Computed values

When the reaction Sb2(g) → Sb2* (adsorption of a growth species) on bare c(4×4)β-reconstructed GaAs(001) surface (in-plane supercell area 1.28 nm²) is calculated with rev-vdW-DF2//r²SCAN+rVV10 (remark: not checked against measurements; a bond of the slab itself opens; includes a rearrangement of the surface), the adsorption energy (negative if bound) is -1.70 eV.